DFT results

[PBEsol+D3(BJ)] triclinic ordered AuAlSTe0.5Se0.5 in No. 1: electron effective mass = 0.61 electron masses
[DFT (PBEsol)] tetragonal ScYSbAsO8 in No. 119: electron effective mass = 0.51 electron masses
[HSE06 hybrid DFT] Ga4AlSb2As3 in R3m (remark: doubtful: the gap is so narrow that the bands may be inverted): electron effective mass = 0.04 electron masses
[r2SCAN meta-GGA] tetragonal Rb2SO2F4 in No. 139: electron effective mass = 0.80 electron masses
[r2SCAN meta-GGA] monoclinic LaAcCs2S3O in No. 6: electron effective mass = 0.64 electron masses
[DFT (PBEsol)] monoclinic ordered Ba0.5Sr0.5SnS2 in No. 10: electron effective mass = 0.26 electron masses
[optB88-vdW] SnSiSSe3 in P3m1: electron effective mass = 0.34 electron masses
[DFT (PBEsol)] tetragonal InKSe2 in No. 119: electron effective mass = 0.15 electron masses
[HSE06 hybrid DFT] In2Ga2AlN5 in I-4m2: electron effective mass = 0.17 electron masses
[r2SCAN+D3(BJ)] cubic Sr3NF3 in No. 221: electron effective mass = 0.43 electron masses
[LAK] cubic Cd4Se3O in No. 215: electron effective mass = 0.07 electron masses
[r2SCAN meta-GGA] orthorhombic BiCdBaK2Sb in No. 24: electron effective mass = 0.10 electron masses
[r2SCAN meta-GGA] Ba2SrRe2O8 in R-3m (remark: not the ground state): electron effective mass = 1.39 electron masses
[DFT-LDA] trigonal Al6As5N in No. 157: electron effective mass = 0.14 electron masses
[DFT-LDA] trigonal ordered Mg0.25Zn0.75Se in No. 156: electron effective mass = 0.10 electron masses
[DFT-LDA] cubic ordered Ta0.75Nb0.25CoSi in No. 215: electron effective mass = 0.23 electron masses